Simulation summary

At the optB88-vdW//r2SCAN+rVV10 level, the reaction Mo(NtBu)2(NMe2)2 → Mo(NtBu)2(NMe2)* + NMe2* (Mo(NtBu)2(NMe2)2 = bis(tert-butylimido)bis(dimethylamido)molybdenum) on bare tungsten(110) (supercell area of 1.48 nm²) (remark: not checked against measurements) shows a ΔE_rxn (separated reactants → adsorbed products) of -5.35 eV.